Calculated properties

monoclinic FeNiSb6 (C2/m) by r2SCAN meta-GGA → 3d-projected electron count per Fe site in the occupied bands 7.2, mean energy of the filled iron 3d states measured from the Fermi level -1.28 eV, 3d-projected electron count per Ni site in the occupied bands 8.9, mean energy of the filled nickel 3d states measured from the Fermi level -2.51 eV, 5s-projected electron count per Sb site in the occupied bands 1.7, mean energy of the filled antimony 5s states measured from the Fermi level -9.29 eV
Sc2Au3Ga5 (Cmc21) by r2SCAN meta-GGA → 3d-projected electron count per Sc site in the occupied bands 1.9, mean energy of the filled scandium 3d states measured from the Fermi level -2.11 eV, 5d-projected electron count per Au site in the occupied bands 9.5, mean energy of the filled gold 5d states measured from the Fermi level -5.75 eV, 4s-projected electron count per Ga site in the occupied bands 1.2, mean energy of the filled gallium 4s states measured from the Fermi level -6.76 eV